Computed values

Calculations on Hf3O8Sn (space group P1) with r2SCAN meta-GGA yield a formation enthalpy of -3.29 eV atom⁻¹.